{"formula": "CSiO4", "sg": "P63", "xc": "PBEsol", "m_h* (harmonic average over directions) [m0]": 1.553}
{"formula": "ordered YSc0.5Al0.5N2", "sg": "Pmm2, no. 25", "case": "on the lattice of Y2GaAlN4", "xc": "PBE", "m_h* (harmonic average over directions) [m0]": 0.358}
{"formula": "Ba2BiSbO6", "sg": "Fm-3m, no. 225", "case": "+2% uniaxial strain along [111]", "xc": "PBE", "m_h* (harmonic average over directions) [m0]": 0.699, "strain energy [meV atom⁻¹]": 2.181, "σ (uniaxial, tension positive) [GPa]": 2.173}
{"formula": "K3TaO8", "sg": "I-42m, no. 121", "case": "+1.6% biaxial strain in the (001) plane, other dimensions held", "xc": "r2SCAN", "remark": "doubtful", "m_h* (harmonic average over directions) [m0]": 4.156}
{"formula": "cubic lead(II) zirconate", "xc": "PBEsol", "remark": "doubtful", "m_h* (harmonic average over directions) [m0]": 1.605}
{"formula": "NaSbF6", "sg": "Fm-3m", "case": "+0.8% uniaxial strain along [110]", "xc": "PBEsol", "remark": "doubtful", "m_h* (harmonic average over directions) [m0]": 5.321}
{"formula": "TiSiO4 (titanium orthosilicate)", "sg": "F-43m, no. 216", "xc": "PW91", "remark": "doubtful", "m_h* (harmonic average over directions) [m0]": 1.678}
{"formula": "MgGeN2 (magnesium germanium nitride)", "sg": "P3m1, no. 156", "xc": "PW91+SOC", "remark": "doubtful: the gap is so narrow that the bands may be inverted", "m_h* (harmonic average over directions) [m0]": 0.583}